pristine Ru(0001), surface Ru atom (bonded to 9 Ru, and to C of the adsorbate; level with the adsorbate-free surface's top heavy atom; one of 3 alike) beside reacted HfCp2Me2 (split into C11H13Hf (on Ru) and CH3 (on Ru)), coverage = 0.99/nm2 / r2SCAN ΔSCF on r2SCAN+rVV10 geometries (remark: its lab check passed, but had no case like this; other products may be lower) / E_B(Ru 3d5/2) (E_F = 0, calibrated to one experimental line): 279.77 eV / ΔE_B(Ru 3d5/2) relative to the substrate line: -0.23 eV / Ru 3d5/2 XPS shift due to initial-state effects, measured from the substrate's own peak: -0.17 eV / final-state component of the Ru 3d5/2 CLS (referenced to the substrate line): -0.06 eV